DFT results

Task: estimate the DFT (r2SCAN) result for RuGe (space group P6_3/mmc) (NiAs-type input structure) (remark: doubtful).
Answer: Fermi velocity averaged over the Fermi surface 2.041 10⁵ m/s

Task: estimate the DFT (LDA) result for SnAuSb (space group F-43m).
Answer: Fermi velocity averaged over the Fermi surface 7.099 10⁵ m/s

Q: What does PBEsol+SOC give for GaCuPd2 (space group P4/mmm) ((001) biaxial strain, ε = -1.6%) (remark: doubtful)?
A: The Fermi velocity averaged over the Fermi surface is 5.699 10⁵ m/s.

Task: estimate the DFT (PBEsol) result for Ni2BaSi (space group R3m) (remark: doubtful).
Answer: Fermi velocity averaged over the Fermi surface 3.351 10⁵ m/s